Simulation summary

Crystal, Symmetry, System, Functional, Remark, V/N [Å³/atom]
Ge4SSe2Te, C2/m, -, PET-OMAD-S (machine-learned potential), -, 22
Ir5Re, Cmmm, -1.5% biaxial strain in the (001) plane, OFR2, -, 14
Si3P4, Fd-3m, -, PBEsol+D3(BJ), -, 16
SnZnMn, P4/nmm, -, r2SCAN, not the ground state, 18
Mo2CrV2, I4mm, -, HSE06, -, 14
ZnCdS2, R3m, -0.8% uniaxial strain along [0001], r2SCAN, -, 22
GaRhVTi, F-43m, -, HISS, -, 14
KRbZnSe2, Ima2, -, LDA, -, 29
In4CdP4Se, R3m, -, HSE06, -, 26
SnInAgTeSe3, P1, -, HSE06, -, 31
Sn2Rh4VNb, Cmmm, -, r2SCAN, not the ground state, 16
Ga3P2As, Pmm2, -, PET-OMAD-S (machine-learned potential), -, 21
AuAgBa2O4, C2/m, -, HSE06, -, 18
SrCa2LaNi, P4/mmm, -1.5% biaxial strain in the (100) plane, vdW-DF-cx, -, 34
LiLa2AuO2Te2, P-4m2, -, r2SCAN, -, 22
Rh5Ge3, Cmmm, -, r2SCAN+SOC, -, 14
Cs2K2Mg4SbAs3, I4mm, +1.5% biaxial strain in the (001) plane, PET-OMAD-S (machine-learned potential), -, 30
Rh2MgBaN2, P4/mmm, -, PBEsol, -, 18
Sn4MgSeTe4, I4mm, -, HISS, -, 30
In4Pt4Cd3Mg, P-43m, -, r2SCAN, -, 22
ZrMgN2, R-3m, +1% biaxial strain in the (0001) plane, PBEsol, -, 12
Co4LuYGe4, Cmmm, -, LDA, -, 15
ZrLaBa2O6, C2/m, -1.6% uniaxial strain along [010], PBEsol, -, 16
Zn4Cd2MgO7, Cm, -0.5% biaxial strain in the (001) plane, r2SCAN, -, 11